With HSE06, we obtain for a missing Zr atom (VZr) in Zr5Ti7O24 (space group Pc) (2a site at (0.78, 0.25, 0.72)) a transition level above valence band (+1/0) of 1.07 eV, a transition level below conduction band (+1/0) of 3.77 eV, a transition level above valence band (0/-2) of 1.71 eV, a transition level below conduction band (0/-2) of 3.12 eV, a transition level above valence band (-2/-4) of 1.86 eV and a transition level below conduction band (-2/-4) of 2.98 eV.
With r2SCAN, we obtain for Al on Zr's site next to Mg on Zr's site in monoclinic ZrO2 (space group P21/c) (remark: the host may rearrange around Al_Zr–Mg_Zr(+1); the host may rearrange around Al_Zr–Mg_Zr(0)) a transition level above valence band (+1/0) of -0.14 eV.
With r2SCAN, we obtain for a P–N defect pair (PSi–NO) in hafnon (HfSiO4) (remark: N_O–P_Si(+6) may not be converged; N_O–P_Si(+5) may not be converged; the host may rearrange around N_O–P_Si(+6)) a transition level above valence band (+6/+5) of -0.58 eV.
With r2SCAN with HSE06 band edges, we obtain for a substitutional Tm impurity at the Li site (TmLi) in Li2GeF6 (space group P42/mnm) (remark: 4f levels left out) a transition level above valence band (+2/0) of 5.66 eV, a transition level below conduction band (+2/0) of 3.15 eV, a transition level above valence band (0/-2) of 7.13 eV and a transition level below conduction band (0/-2) of 1.68 eV.
With HSE06, we obtain for a substitutional Se impurity at the As site (SeAs) in distorted antiperovskite Ca3AsN (remark: further charges may be stable) a transition level above valence band (+1/0) of 1.70 eV and a transition level below conduction band (+1/0) of 0.00 eV.
Calculations on a substitutional Nb impurity at the Th site (NbTh) in K3NaTh2O6 (space group C2/c) (site multiplicity 4, Wyckoff letter e, coordinates 0 0.25 0.25) with HSE06 yield a transition level above valence band (+1/0) of 4.02 eV, a transition level below conduction band (+1/0) of 1.24 eV, a transition level above valence band (0/-1) of 4.77 eV and a transition level below conduction band (0/-1) of 0.50 eV.
Calculations on a missing N atom (VN) in Mg2InPN4 (space group Pmn21) (site multiplicity 4, Wyckoff letter b, coordinates 0.21, 0.82, 0.1) with HSE06 yield a transition level above valence band (+3/+2) of 0.51 eV, a transition level below conduction band (+3/+2) of 2.71 eV, a transition level above valence band (+2/+1) of 0.52 eV, a transition level below conduction band (+2/+1) of 2.69 eV, a transition level above valence band (+1/0) of 2.38 eV and a transition level below conduction band (+1/0) of 0.83 eV.
Calculations on C on Si's site next to C on Si's site in 4H-SiC (space group P63mc) with HSE06 yield a transition level above valence band (+2/+1) of 0.16 eV, a transition level below conduction band (+2/+1) of 2.98 eV, a transition level above valence band (+1/0) of 0.23 eV and a transition level below conduction band (+1/0) of 2.91 eV.